crystal, symmetry, case, method, remark, work function Φ [eV], experimental value
intermetallic LaAu₂ZnAl₂(112̄0), P3̄m1, 6.6 Å slab, r²SCAN+SOC, -, 4.06, -
platinum indium fluoride (PtInF₆), C2/m, "sheet, 1 ML", r²SCAN+D3(BJ), -, 6.33, -
IrGaAl4, I41/amd, "(010) surface, 10.5 Å film", rev-vdW-DF2, -, 4.66, -
Au3SnBi3, -, "(10-11) film, about 14 Å thick (on the ordered crystal's own axes), with Sb for the outermost Bi", DFT-PBEsol, -, 4.42, -
palladium telluride (Pd₂Te₃), R3̄c, "(101̄1) slab, 8.6 Å slab", hybrid DFT (HSE06), -, 5.00, -
intermetallic La₃Ru₂Cu₄(010), C2/m, 4.2 Å slab, DFT (r2SCAN), -, 3.21, -
intermetallic Fe₄IrAl₅, -, "(110) film, approx. thickness 8 Å, Ga instead of the outermost Al", DFT-PBEsol, -, 4.75, -
intermetallic Ir₄PtAl₅(110), P4/mmm, 4.1 Å slab, hybrid DFT (HSE06), -, 5.05, -
tantalum vanadium boride (TaVB₄), P6/mmm, "(112̄0) slab, 9.1 Å slab", optPBE-vdW, -, 5.12, -
zirconium manganese aluminum silicide (Zr₃MnAl₃Si₂), P6̄2m, "(101̄0) slab, 17.0 Å slab", hybrid DFT (HSE06), -, 3.61, -
CoSb2-type iridium pernitride(010), -, 7.3 Å slab, TPSS, -, 4.86, -
palladium telluride (Pd₂Te), I4/mmm, "(001) slab, 8.2 Å slab", r²SCAN+rVV10, -, 4.36, -
intermetallic La₄Sc(101), I4/mmm, 3.6 Å slab, hybrid DFT (HSE06), -, 2.98, -
barium gold aluminum germanide (BaAuAl₂Ge), I4mm, "(100) slab, 11.1 Å slab", DFT (r2SCAN), -, 3.38, -
NpCuPO(100), P4/nmm, 3.7 Å slab, DFT (r2SCAN), -, 4.23, -
intermetallic Y₃Pt₂Ni(101), P4/mmm, 13.0 Å slab, r²SCAN+rVV10, -, 3.66, -
MgCu2, P63/mmc, "(10-10) surface, 4.3 Å film", hybrid DFT (HSE06), doubtful, 3.63, -
intermetallic TiV₅Mn₄(101), P4/mmm, 11.2 Å slab, DFT-PBEsol, -, 4.17, -
molybdenum rhenium selenide (MoReSe₄), Pmmn, "sheet, 4-layer stack", HSE06+D3(BJ), -, 4.33, -
C40 chromium disilicide(0001), P6₂22, 8.4 Å slab, rSCAN, -, 4.26, CrSi2 (P6222): work function = 3.7 eV
AgP₂VS₆, -, "neutral S vacancy (site 1 of 3) in a sheet, supercell of 20 atoms", rev-vdW-DF2+SOC, not the ground state, 5.52, -
intermetallic MgAgCu₂(100), I4̄m2, 9.6 Å slab, MGGAC, -, 4.00, -
PtNiAl2, -, "(110) film, about 8 Å thick", DFT (r2SCAN), -, 4.86, -
yttrium gold aluminum germanide (Y₃AuAl₃Ge₂), P6̄2m, "(101̄0) slab, 12.1 Å slab", DFT (r2SCAN), -, 2.87, -